Calculated properties

[harmonic transition-state theory on optB88-vdW//rev-vdW-DF2] CH₃CH(CH₃)CH₂C(CH₃)CH₃* dissociation to CH₃CH(CH₃)CHC(CH₃)CH₃* + H* at the (0001) surface of ruthenium (remark: the same calculation in rev-vdW-DF2 missed its lab check on barriers): lg(k_fwd/s⁻¹) at 200 °C = 9.6, lg(k_fwd/s⁻¹) at 300 °C = 10.2, lg(k_fwd/s⁻¹) at 400 °C = 10.6, base-10 logarithm of the per-site reverse rate constant in s⁻¹ at 300 °C and unit coverages = 6.0
[harmonic transition-state theory on r2SCAN+rVV10//rev-vdW-DF2] reaction of adsorbed Al(CH₃)₃Cl with adsorbed MoCl₃ to form adsorbed Al(CH₃)₂Cl and Mo(CH₃)Cl₃ on Mo(111) (remark: the same calculation in rev-vdW-DF2 missed its lab check on barriers; the barrier may be far too high, as the path may not begin at the reactant's lowest pose; only an estimate, as no saddle converged): log10 of the forward rate constant in site⁻¹ s⁻¹ at 200 °C and unit coverages = -14.2, log10 of the forward rate constant in site⁻¹ s⁻¹ at 300 °C and unit coverages = -9.5, log10 of the forward rate constant in site⁻¹ s⁻¹ at 400 °C and unit coverages = -6.2, base-10 logarithm of the per-site reverse rate constant in s⁻¹ at 300 °C and unit coverages = -19.1
[harmonic transition-state theory on optB88-vdW//rev-vdW-DF2] formation of surface-bound EtCp and one O adatom from the adsorbed ring species cyclo[C(CH₂CH₃)(O)CHCHCHCH] on Rh(211) (remark: the same calculation in rev-vdW-DF2 missed its lab check on barriers): lg(k_fwd/s⁻¹) at 200 °C = 8.8, lg(k_fwd/s⁻¹) at 300 °C = 9.6, lg(k_fwd/s⁻¹) at 400 °C = 10.1, base-10 logarithm of the per-site reverse rate constant in s⁻¹ at 300 °C and unit coverages = -0.3
[harmonic transition-state theory on r2SCAN+rVV10//rev-vdW-DF2] Cl transfer from Al(N(CH₃)₂)3Cl* to the Al/Rh-terminated RhAl(110) surface to give Al(N(CH₃)₂)3* and Cl* (remark: the same calculation in rev-vdW-DF2 missed its lab check on barriers): lg(k_fwd/s⁻¹) at 200 °C = 3.3, lg(k_fwd/s⁻¹) at 300 °C = 5.2, lg(k_fwd/s⁻¹) at 400 °C = 6.5, base-10 logarithm of the per-site reverse rate constant in s⁻¹ at 300 °C and unit coverages = 2.0